DFT results

According to B2GP-PLYP-D3(BJ)//ωB97X-D3(BJ), the gas-phase dissociative ionization e⁻ + MnCp(CO)2(PF3) → MnCp(CO)2 + PF3⁺ + 2 e⁻ (remark: not checked against measurements; the double hybrid and the other functionals disagree; a ground state's spin is unsure; spin-contaminated) has an E_th (thermochemical, 0 K) of 14.60 eV.